| compound | symmetry | case | functional | remark | result |
|---|---|---|---|---|---|
| polar orthorhombic HfO2 | No. 29 | Zr–Ta complex (Zr_{Hf}–Ta_{Hf}), charge -1, spin 1, about C1 symmetry, nucleus: Hf with 7 O at 2.05 to 2.22 Å, 3.46 Å from the atom with the most spin | DD-PBE0 on HSE06 geometries | the electron may be partly the host's own | integrated spin magnetization in the atom's Voronoi volume 0.012 electrons |
| amorphous indium gallium zinc oxide with an atomic ratio of In:Ga:Zn = 1:3:6 | - | Zn atom (bonded to 4 O at 1.89 to 2.06 Å), defect-free, melt-quenched sample 5 | r²SCAN with semicore states | such values missed their lab check; a learned potential made the glass | ⁶⁷Zn NQCC (C_Q) 25.2 MHz |
| zinc-blende AlAs | No. 216 | interstitial In (In_{i}), in the lowest-lying minimum on its diffusion path | r2SCAN | a rival form or path lies close; not checked against measurements | principal value of the isotropic elastic dipole tensor, P, for q = +1 and EF = E_VBM (positive = expansive) 11.8 eV |
| α-Al2O3 | R-3c | Ir on Al's site, charge -2, spin 1, about C3 symmetry, nucleus: Al with 6 O at 1.91 to 1.93 Å, 2.7 Å from the atom with the most spin | DD-PBE0 on HSE06 geometries | this charge is never the stable one; the isotropic part lacks core polarization | isotropic hyperfine parameter a for ²⁷Al -3.25 MHz; axial part b of the aluminum-27 hyperfine interaction (A∥ = A_iso + 2b) 0.70 MHz |
| low quartz (SiO2) | - | vacancy–S complex (V_{O}–S_{O}), charge +1, spin 1/2, about C1 symmetry, nucleus: O with 2 Si at 1.61 Å, 1.61 Å from the atom with the most spin | r²SCAN on HSE06 geometries | this charge is never the stable one; in a test radical the isotropic part was over 25% off the all-electron value | ¹⁷O Fermi contact term -55.2 MHz; ¹⁷O dipolar hyperfine coupling T (A∥ = a_iso + 2T) -8.17 MHz |
| sphalerite-type CdTe | - | Cd-site Re (Re_{Cd}), spin magnetic moments of 0 and 1 μB in charge states +1 and 0, respectively, metastable in charge state 0 | HISS | a lower electronic state was found; such values missed their lab check | Franck–Condon energy EFC in final charge state +1, from the ground-state geometry of initial charge state 0 0.27 eV; Huang–Rhys factor S for relaxation in charge state +1 from the geometry of charge state 0 26; ħΩ (charge +1, +1/0 configuration coordinate) 10 meV; Franck–Condon energy EFC in final charge state 0, from the ground-state geometry of initial charge state +1 0.27 eV; Huang–Rhys factor S for relaxation in charge state 0 from the geometry of charge state +1 25; ħΩ (charge 0, +1/0 configuration coordinate) 10 meV |
| bare rhodium (111) substrate | - | band of the skeletal bend at Ni bonded to three C and three Rh (mixed with the skeletal bend at C bonded to Ni and O; Rh-C stretch of C bonded to Ni, O and Rh; one mode per cell) at the reacting site after the step Ni(CO)4 → Ni(CO)3* + CO*, cell area 1.0 nm² | r²SCAN+rVV10 | such values missed their lab check in r2SCAN+rVV10; the product may have lower forms | ω_harm 487 1/cm |
| wurtzite AlN | No. 186 | Sc–Ge complex (Sc_{Al}–Ge_{Al}), charge state -1 | r2SCAN | such values missed their lab check | initial-state N 1s core-level binding energy shift relative to the pristine crystal for an atom 2.0 Å from the defect center -2.09 eV; initial-state N 1s core-level binding energy shift relative to the pristine crystal for an atom 2.3 Å from the defect center -0.32 eV; mean initial-state N 1s binding energy shift of 2 atoms at 2.6 Å from the defect centre, relative to the pristine crystal -0.68 eV; mean initial-state N 1s binding energy shift of 2 atoms at 3.0 Å from the defect centre, relative to the pristine crystal 0.08 eV; initial-state N 1s core-level binding energy shift relative to the pristine crystal for an atom 3.4 Å from the defect center -1.04 eV; mean initial-state N 1s binding energy shift of 2 atoms at 4.2 Å from the defect centre, relative to the pristine crystal -1.04 eV |